Simulation summary

## fluorite-type SiO2
DFT (PBE) results
energy relative to the P41212 structure: 1270 meV/atom